DFT results

We ran LAK on r²SCAN geometries on an O atom (bonded to 2 In, 1 Ga and 1 Zn; 3.10 Å from the defect) at an O vacancy (charge +2; the missing O was bonded to 1 In, 1 Ga and 1 Zn; nearest metals Zn at 2.4 Å, In at 2.5 Å, Ga at 2.7 Å, Zn at 3.0 Å and In at 3.2 Å) in reduced-density amorphous InGaZnO4 (ρ = 5.53 g cm⁻³) (remark: such values missed their lab check; a learned potential made the glass) and found that its oxygen-17 quadrupolar coupling C_Q is -2.85 MHz.